Computed values

[HISS] interstitial H near the Ge(001)/Al2O3 interface, 5.8 Å into the amorphous Al2O3 from interface 2, the lower (001) face of Ge against Al2O3, bonded to 1 O at charge +1, bonded to 2 Al at charge -1 (remark: one site in one model; one charge is only metastable; includes a wider rearrangement of the stack; its depth differs with its charge; the same calculation in HSE06 missed its lab check): ε(+1/-1) − E_VBM, Ge = 1.97 eV
[r²SCAN+rVV10] an α-In2Se3-type monolayer of Ga2S3, at -1% biaxial strain, uniform polarization reversal at fixed lattice, starting with the fourfold metal below and sixfold above, s is the path length over all atoms (remark: not checked against measurements): central-anion displacement above the metal mid-height at s = 0.3 Å = 0.32 Å, central-anion displacement above the metal mid-height at s = 0.58 Å = 0.30 Å, central-anion displacement above the metal mid-height at s = 0.86 Å = 0.25 Å, central-anion displacement above the metal mid-height at s = 1.14 Å = 0.20 Å, central-anion displacement above the metal mid-height at s = 1.42 Å = 0.13 Å, central-anion displacement above the metal mid-height at s = 1.69 Å = 0.07 Å
[CCSD(T)//ωB97X-D3(BJ)] gas-phase dissociation Co(CO)(NO)(CNMe) → Co(NO)(CNMe) + CO, CNMe: methyl isocyanide (remark: not checked against measurements; some of this molecule's thresholds have a large triples correction): BDE at 0 K = 1.69 eV
[optB88-vdW//rev-vdW-DF2] reaction AlH3(N(CH3)3)* → AlH3* + N(CH3)3* on Ru(0001) precovered with 2.5 acac per nm², 1.59 nm² cell, acac: acetylacetonate (remark: the same calculation in rev-vdW-DF2 missed its lab check on clean surfaces' barriers; the barrier may be too high, as the path starts above the reactants' lowest state; only an estimate, as no saddle converged; the clean surface's cell may differ in width): change in transition-state energy from the clean surface, with both energies relative to the gas = 1.21 eV
[r²SCAN+rVV10] β-phase PbF2(111), reaction Pb* + F* + H(Me2amd)(g) → Pb(Me2amd)* + HF(g) (Me2amd = N,N'-dimethylacetamidinate) at a top Pb atom (originally bonded to 7 F), lateral cell area of 1.35 nm² (remark: not checked against measurements; may include a rearrangement of the surface): reaction energy for uptake of the ligand = 0.69 eV
[r²SCAN+rVV10] perovskite BaZrO3 with 1 La and 1 Li both substituting for Ba per 8 formula units, most stable of the arrangements considered, mechanically free, symmetry Pm (remark: not checked against measurements): theoretical bandgap = 3.91 eV
[r2SCAN] MgZnO2 (Pmc2₁) with 3.12% Ce on the Mg site, 6.6×10²⁰ Ce atoms/cm³, ordered alloy, periodically repeated neutral dopants, lattice constants fixed at the undoped r2SCAN values, no SOC (remark: not checked against measurements): VBM shift upon doping, with host-core alignment = -0.020 eV, retained spectral weight at the valence band maximum (VBM) = 95 %, fraction of the valence band edge state on cerium = 0.1 %, valence band edge spin splitting (minority minus majority) = 0.000 eV, energy shift of the bottom of the conduction band on doping, with the cores of the host atoms lined up = -0.027 eV, Bloch character retained by the conduction band edge = 96 %
[LC-ωPBE-D3(BJ)/SMD//B3LYP-D4] the aqueous cleavage of the Si-Si bond of Si(OH)2-Si on an edge of a ten-atom cage cut from silicon and capped with H, as on a (100) face (a cluster model of silicon) by acid hydrolysis with H3O⁺, 3 further explicit waters, etchant at 1 mol/L, direct path with no adduct (remark: this method missed its lab check; in ωB97M-V/SMD it lies below a neighboring minimum, so is no barrier from that side; probably too high, as the hydronium must stay beside the bond): ΔG(TS2, 2 H transfers) vs. separated reactants at 25 °C = 125.3 kJ/mol
[HISS] vacancy on an As site with H incorporated, near the interface of Al2O3 on GaAs(001) with Ga termination, GaAs side, 1.7 Å from interface 1, i.e. the upper (001) face of GaAs with cation termination meeting Al2O3 (remark: one site in one model; the defect moves or rebonds away from this site; includes a wider rearrangement of the stack; its depth differs with its charge; not checked against measurements): binding energy of H relative to a free H atom (positive if bound), charge state -2 before and after binding = 3.24 eV
[r2SCAN] a-InGaO (In:Ga = 1:1), O atom (bonded to 3 In and 1 Ga; 2.86 Å from the defect) at an O vacancy holding two H (charge 0; as two H on metals; the missing O was bonded to 2 In and 1 Ga; nearest metals Ga at 1.7 Å, In at 2.2 Å, In at 2.2 Å, In at 3.6 Å and Ga at 3.7 Å) (remark: such values missed their lab check; a learned potential made the glass): nuclear quadrupole coupling constant C_Q of ¹⁷O = 1.55 MHz, quadrupolar asymmetry parameter η_Q = 0.52
[r2SCAN] a Si dangling bond (backed by two O and one Si) with added SH near the interface of SiO2 on Si(001) (model 2), 0.9 Å into the amorphous SiO2 from interface 1 (remark: one site in one model; its depth differs with its charge; this method missed its lab check): sulfur-hydrogen bond length, charge state 0 = 1.349 Å, harmonic S-H stretch frequency at charge 0 = 2638 cm⁻¹, anharmonic ν(S-H), q = 0 = 2544 cm⁻¹, harmonic ω(S-D) at charge state 0 = 1894 cm⁻¹, anharmonically corrected S-D stretch wavenumber for charge state 0 = 1845 cm⁻¹
[r²SCAN on r²SCAN+rVV10 geometries] non-crystalline HfSiO4, reaction Si-O + NH3 → Si-NH2 + H-O of one molecule with one Si-O bond, at one 1.59 Å bond of the attacked SiO4 unit, selected for low transition-state energy, the leaving O bridging 1 Si and 1 Hf at an angle of 117° (remark: the same calculation in r2SCAN+rVV10 missed its lab check on reaction energies; a learned potential made the glass; other bonds change too; the search is unsure in glasses with a metal; the attacked bond doesn't fully break): energy of reaction from the separated gas molecule and glass, negative when energetically favored = -0.03 eV
[HSE06] S on As's site with added H near the interface of Al2O3 on As-terminated In0.5Ga0.5As(001), 4.0 Å deep in In0.5Ga0.5As, interface 1, top As-terminated In0.5Ga0.5As(001)/Al2O3 interface (remark: one site in one model; not checked against measurements): defect passivation energy with a reservoir of H2 molecules and a mid-gap Fermi level in In0.5Ga0.5As (negative for an exothermic reaction) = 0.56 eV
[r²SCAN-D4/SMD//B3LYP-D4] the aqueous cleavage of the Ge-H bond of GeH3-H by HF2⁻ with NH4⁺, 3 further explicit waters, etchant at 1 mol/L, its parts already together, direct path with no adduct (remark: this method missed its lab check): reactant-complex free energy at 25 °C, referenced to the free reactants = 29.2 kJ/mol, ΔG(separated reactants → TS) at 25 °C for Ge–H rupture accompanied by Ge–F formation and H transfer = 114.8 kJ/mol, ΔG(separated reactants → product complex) at 25 °C = 15.5 kJ/mol
[PBE0-D3(BJ)//ωB97X-D3(BJ)] gas-phase ion-pair formation e⁻ + BCl2(iPr-amd) → BCl2⁻ + iPr-amd⁺ (rearranged) + e⁻, iPr-amd: N,N'-diisopropylacetamidinato (remark: not checked against measurements): 0 K thermochemical threshold energy = 9.73 eV
[r²SCAN+rVV10] NH2/NH-terminated β-Si3N4(0001) (6.0 and 6.0 nm⁻², respectively), reaction N-SiHCl2* + H → N-SiCl2* + H2 (hydrogen abstraction by a radical; following N-H* + SiHCl3 → N-SiHCl2* + HCl; the grafted Si is bonded to one NH of the surface), periodic cell with a 1.50 nm² cross section: outward dipole moment change Δμ per cell after the reaction step, relative to the surface before it, excluding any gas-phase product = -0.05 e Å